Calculated properties

Q: What does DFT (r2SCAN) give for SrMg2ZnGe (I4mm)?
A: The lightness (L*) is 82, the colour parameter a* is -1, the b* is 9 and the CIELAB chroma C* is 9.

Q: What does DFT (r2SCAN) give for BaMg₂Ga (Cmcm, no. 63)?
A: The lightness (L*) is 80, the colour parameter a* is 0.00, the b* is -4 and the CIELAB chroma C* is 4.

Q: What does r²SCAN+rVV10 give for Sn₄As₃Se (Cmmm, no. 65)?
A: The lightness (L*) is 87, the colour parameter a* is -2, the b* is 1 and the CIELAB chroma C* is 3.

Q: What does DFT (r2SCAN) give for YZrGe (P4/nmm, no. 129)?
A: The lightness (L*) is 75, the colour parameter a* is -3, the b* is -1 and the CIELAB chroma C* is 4.

Task: estimate the DFT (r2SCAN) result for TaMoCo (Ima2, no. 46).
Answer: lightness (L*) 83, colour parameter a* 0.00, b* 4 and CIELAB chroma C* 4

Task: estimate the DFT (r2SCAN) result for Zr₂ZnGa (P2₁/m, no. 11).
Answer: lightness (L*) 71, colour parameter a* 1, b* 5 and CIELAB chroma C* 5

Task: estimate the DFT (r2SCAN) result for Rh₂PdGa₂ (P4/mbm, no. 127).
Answer: lightness (L*) 83, colour parameter a* -3, b* 10 and CIELAB chroma C* 11

Task: estimate the DFT (r2SCAN) result for NbGe (Cmcm, no. 63).
Answer: lightness (L*) 77, colour parameter a* -1, b* 5 and CIELAB chroma C* 5

Q: What does DFT (r2SCAN) give for MgGa2Bi (P4/mmm)?
A: The lightness (L*) is 89, the colour parameter a* is 1, the b* is -2 and the CIELAB chroma C* is 3.

Task: estimate the DFT (r2SCAN) result for Ti₄CSb₂P (P-3m1, no. 164).
Answer: lightness (L*) 73, colour parameter a* 7, b* 0.00 and CIELAB chroma C* 7

Task: estimate the DFT (r2SCAN) result for NbNiP₂ (Pnma, no. 62).
Answer: lightness (L*) 75, colour parameter a* 0.00, b* 3 and CIELAB chroma C* 3

Task: estimate the DFT (r2SCAN) result for YCdZn (P-62m).
Answer: lightness (L*) 81, colour parameter a* -5, b* 5 and CIELAB chroma C* 7

Task: estimate the DFT (r2SCAN) result for CaPt₄Al₆ (P-6m2, no. 187).
Answer: lightness (L*) 80, colour parameter a* 6, b* 4 and CIELAB chroma C* 7

Q: What does r²SCAN+rVV10 give for Ta₂PdTe₅ (Cmcm, no. 63)?
A: The lightness (L*) is 70, the colour parameter a* is -2, the b* is 0.00 and the CIELAB chroma C* is 2.

Task: estimate the r²SCAN+rVV10 result for BiInS2 (C2/c).
Answer: lightness (L*) 62, colour parameter a* 7, b* 1 and CIELAB chroma C* 7

Q: What does DFT (r2SCAN) give for La₄Mg₃Sn (R-3m, no. 166)?
A: The lightness (L*) is 79, the colour parameter a* is 0.00, the b* is -1 and the CIELAB chroma C* is 1.

Q: What does DFT (r2SCAN) give for La₂YbH₈ (Immm, no. 71)?
A: The lightness (L*) is 51, the colour parameter a* is 4, the b* is -11 and the CIELAB chroma C* is 12.

Q: What does DFT (r2SCAN) give for Yb2In (Pnma)?
A: The lightness (L*) is 80, the colour parameter a* is 0.00, the b* is 1 and the CIELAB chroma C* is 1.

Q: What does r²SCAN+rVV10 give for CaSn₂Sb (P4/mmm, no. 123)?
A: The lightness (L*) is 91, the colour parameter a* is 0.00, the b* is 3 and the CIELAB chroma C* is 3.

Q: What does DFT (r2SCAN) give for SrAg2ZnSn (Imm2)?
A: The lightness (L*) is 86, the colour parameter a* is -5, the b* is 4 and the CIELAB chroma C* is 6.

Task: estimate the DFT (r2SCAN) result for LaZn2Al3 (P6/mmm).
Answer: lightness (L*) 84, colour parameter a* -1, b* 0.00 and CIELAB chroma C* 1

Q: What does DFT (r2SCAN) give for ScRhIrIn (F-43m, no. 216)?
A: The lightness (L*) is 74, the colour parameter a* is -2, the b* is 7 and the CIELAB chroma C* is 7.

Task: estimate the DFT (r2SCAN) result for Ag₆AuIn (P-6m2, no. 187).
Answer: lightness (L*) 94, colour parameter a* 0.00, b* 9 and CIELAB chroma C* 9

Q: What does DFT (r2SCAN) give for BaCa₂Mg₂Sn₂ (R-3m, no. 166)?
A: The lightness (L*) is 77, the colour parameter a* is -5, the b* is -5 and the CIELAB chroma C* is 7.